Simulation summary

Within r2SCAN+rVV10, C14H16CdN2O6 (P21/c) is found to have an overall nucleus-to-nucleus thickness of the 2D sheet of 6.62 Å, an interlayer d-spacing of the bulk of 5.49 Å and a shortest interatomic distance between layers of 1.67 Å.
A S atom occupying an O lattice site complexed with a Hf atom occupying a Si lattice site (S_O–Hf_Si) in quartz (silicon dioxide) (P3221) was studied in r2SCAN (remark: Hf_Si–S_O(+3) may not be converged; the host may rearrange around Hf_Si–S_O(+2)), where its trap level Et − Ev (3+/2+) equals -0.12 eV.
Within r2SCAN with HSE06 band edges, antisite Li on the Sn sublattice (Li_Sn) in lithium cadmium tin sulfide Li2CdSnS4 (Pmn21) (in the growth that favours it most) is found to have a formation energy in the -3 charge state with the Fermi level at the valence band maximum of 9.19 eV.
The N self-interstitial (N_i) in cadmium carbodiimide (R-3m) was studied in HSE06, where its trap level Et − Ev (0/−) equals 1.94 eV, its trap depth Ec − Et (0/−) equals 1.69 eV, its trap level Et − Ev (−/3−) equals 2.62 eV and its trap depth Ec − Et (−/3−) equals 1.01 eV.
A self-trapped hole in Ba2Ge2Te5 (Pna21) was studied in r2SCAN+rVV10 (remark: no self-trapped carrier was found), where its trapping energy E_trap equals 0.00 eV.
LaPt2B2C (I4/mmm) was studied in r2SCAN, where its density of states at the Fermi energy including spin-orbit interaction equals 0.33 per eV per atom and its E_coh with spin-orbit coupling equals 6.40 eV/atom.
Within r2SCAN, an orthorhombic barium metasilicate(001) slab (O-terminated, with Ba beneath, from the bulk band edges) is found to have an ionization energy of 5.52 eV.
Within r2SCAN, a Cu3AsSe2S2(101) slab (C2) (Cu3AsSe2S2-terminated, with Cu3AsSe2S2 beneath) is found to have a vacuum work function of 5.43 eV.